DFT results

Within ωB97M-V//ωB97X-D3(BJ), gaseous SiHEt (name: ethylhydridosilicon) is found to have a proportion of Si 3p character in the extra electron's orbital in the optimised anion structure of 95 % and a root-mean-square radius of the excess electron's orbital at the optimized anion geometry of 2.1 Å.